HISS predicts that an O(Hf)3 dangling-bond defect near the a-HfO2/ML-WS2 interface (depth in a-HfO2 = 1.5 Å, relative to interface 2) (remark: one site in one model; shallow levels aren't counted; the defect moves or rebonds away from this site) has a lowest-energy charge state when the Fermi level lies at the monolayer WS2 valence-band edge of 1 e and an energetically most favourable defect charge with the Fermi level at the CB edge of a single WS2 layer of -1 e.